Computed values

[HSE06] cubic MgZn7Se8 (F-43m), Pd_Zn defect, ordered alloy, Wyckoff position 4b, coordinated by 4 Se at an average distance of 2.47 Å (remark: less sure for a partly filled d or f shell; the host's gap may be too narrow): transition level above valence band (+1/0) = 0.39 eV, transition level below conduction band (+1/0) = 2.11 eV, transition level above valence band (0/-1) = 1.31 eV, transition level below conduction band (0/-1) = 1.19 eV
[r2SCAN] monoclinic HfO2 (P21/c), Si on Hf's site next to W on Hf's site, net spin 1 μB at charge +1 and 2 μB at charge 0, in a metastable form at charge +1 (remark: this method missed its lab check): transition level above valence band (+1/0) = 2.67 eV, transition level below conduction band (+1/0) = 1.91 eV
[dielectric-dependent range-separated hybrid r2SCAN] vanadium on Mo's site in free-standing monolayer 2H-MoTe2 (remark: a charge is only barely stable; such values missed their lab check): transition level above valence band (+1/0) = 0.15 eV, transition level below conduction band (+1/0) = 1.76 eV, transition level relative to the vacuum level (+1/0) = -5.25 eV
[HSE06] tetragonal MgZnSe2 (P-4m2), substitutional vanadium impurity at the Mg site, chemically ordered alloy (remark: less sure for a partly filled d or f shell; the host's gap may be too narrow; this method missed its lab check): transition level above valence band (+1/0) = 1.60 eV, transition level below conduction band (+1/0) = 1.34 eV
[DD-RSH-CAM] hexagonal La2O3 (P-3m1), Cu on La's site (remark: not converged with the cell's size; less sure for a partly filled d or f shell; r2SCAN misplaces the host's 4f levels; the carriers may be the host's own; a charge may not be stable; the host's gap may be too wide; this method missed its lab check): transition level above valence band (+4/+3) = 1.29 eV, transition level below conduction band (+4/+3) = 4.95 eV
[r2SCAN] ZnSe, Vac_Se–Vac_Se pair, minimum-energy configuration at every charge state (remark: not checked against measurements): transition level above valence band (+2/0) = 1.04 eV, pressure coefficient of the transition level's height above the valence band (+2/0) = -92 meV/GPa, pressure coefficient of the transition level's depth below the conduction band (+2/0) = 158 meV/GPa
[r2SCAN] cubic BAs, Vac_As defect, total magnetic moment 1 μB for q = 0 and 0 μB for q = -1 (remark: the same atoms are lower as another defect; the spin is unsure; may be a broken-symmetry spin state; this method missed its lab check): transition level above valence band (0/-1) = 0.77 eV, transition level below conduction band (0/-1) = 0.61 eV
[DD-r2SCAN] C-type Sc2O3, F_O defect, total magnetic moment 1 μB for q = 0 and 0 μB for q = -1: transition level above valence band (0/-1) = 6.03 eV, transition level below conduction band (0/-1) = 0.68 eV
[DD-r2SCAN] AlN, Ca_Al–H_i pair, N↑ − N↓ equivalent to 0 μB at q = 0 and 1 μB at q = -1, higher-lying local minimum at q = -1 (remark: one charge is never the lowest (negative U)): transition level above valence band (0/-1) = 6.04 eV, transition level below conduction band (0/-1) = 0.61 eV
[DD-RSH-CAM] luzonite-type Ga3AlAs4, Na_Al defect, chemically ordered alloy: transition level above valence band (0/-1) = 0.36 eV, transition level below conduction band (0/-1) = 1.54 eV, transition level above valence band (-1/-2) = 0.80 eV, transition level below conduction band (-1/-2) = 1.09 eV
[rev-vdW-DF2] OH on S's site in free-standing monolayer GeS (puckered) (remark: such values missed their lab check): transition level above valence band (+1/0) = 0.71 eV, transition level below conduction band (+1/0) = 0.95 eV, transition level relative to the vacuum level (+1/0) = -4.45 eV, transition level above valence band (0/-1) = 1.14 eV, transition level below conduction band (0/-1) = 0.51 eV, transition level relative to the vacuum level (0/-1) = -4.01 eV
[DD-r2SCAN] cubic Y2O3 (Ia-3), N_O–Si_Y pair, minimum-energy configuration at every charge state (remark: not checked against measurements): transition level above valence band (+1/0) = 3.16 eV, pressure coefficient of the transition level's height above the valence band (+1/0) = -12 meV/GPa, pressure coefficient of the transition level's depth below the conduction band (+1/0) = 42 meV/GPa
[DD-RSH-CAM] galena (PbS) (Fm-3m), interstitial W (remark: a lower state may be missing; spin-orbit coupling matters here, and is left out; less sure for a partly filled d or f shell; this method missed its lab check): transition level above valence band (+4/+3) = 0.55 eV, transition level below conduction band (+4/+3) = 0.04 eV
[r2SCAN with HSE06 band edges] rhombohedral BaTiO3, Mn_Ti defect (remark: less sure for a partly filled d or f shell; a charge may not be stable; the host's gap is unsure; this method missed its lab check): transition level above valence band (-1/-2) = 2.50 eV, transition level below conduction band (-1/-2) = 1.46 eV
[HSE06] vacancy of Pt beside an adatom of H in free-standing monolayer 1T-PtSe2 (remark: an unsure charge correction; such values missed their lab check): transition level above valence band (-1/-2) = 2.46 eV, transition level below conduction band (-1/-2) = -0.48 eV, transition level relative to the vacuum level (-1/-2) = -3.67 eV
[DD-r2SCAN] GaAs, As_Ga–Mg_Ga pair, minimum-energy configuration at every charge state: transition level above valence band (+1/0) = 0.65 eV, pressure coefficient of the transition level's height above the valence band (+1/0) = 16 meV/GPa, pressure coefficient of the transition level's depth below the conduction band (+1/0) = 98 meV/GPa